Computed values

compound & system & functional & remark & Hf IAO charge (ground state) [e] \\
\hline
(100)-oriented orthorhombic Hf$_{0.5}$Zr$_{0.5}$O$_2$ on amorphous SiO$_2$ & Hf atom (bonded to 8 O at 2.04 to 2.66 Å; 4.7 Å from the defect's centre; 0.7 Å into the orthorhombic Hf0.5Zr0.5O2 from the interface) at an O vacancy with added H (charge +3; 1.4 Å into the amorphous SiO2 from the interface) in a stack & DFT-HSE06 & one small model of the interface; the alloy is an ordered stand-in; includes a wider rearrangement of the stack; atoms move off their sites; the passivant doesn't stay bonded at the defect & 1.66 \\
amorphous HfO$_2$/amorphous SiO$_2$ heterostructure & Hf atom (bonded to 1 H at 1.83 Å and 6 O at 2.05 to 2.38 Å; bonded to the added H; 0.1 Å into the amorphous SiO2 from the interface) at interstitial H (charge -1; 1.8 Å into the amorphous SiO2 from the interface) in a stack & DFT-HSE06 & one small model of the interface & 1.47 \\